DFT results

crystal, space group, case, theory, result
NH4AgMoS4, I-4, -, r2SCAN meta-GGA, refractive index n_⊥ for polarisation normal to c 2.274; refractive index n_c (E ∥ c) 2.542
SrCaZnSbAs, Cmc21, at 300 K, r²SCAN+rVV10, lattice heat conductivity 1.9 W/mK; κ_L (isotopically pure) 1.9 W/mK; lattice contribution to the thermal conductivity with 100 nm grains 1.4 W/mK; thermal diffusivity of the lattice 1.3 mm²/s; C_V/V 1.49 MJ/(m³ K); mode-heat-capacity-weighted average anharmonic linewidth as a percentage of frequency 2.3
C6H3Li2N3O7, P21, -, HSE06 hybrid DFT, ε_∞ 2.57; refraction index 1.60; Δn 0.232; reflectivity below the band gap 0.054; optical polarizability 17.5 Å³ per formula unit
12R-FeLiRb2F6, -, -, r²SCAN+U and HSE06, highest polar longitudinal optical phonon frequency 563 1/cm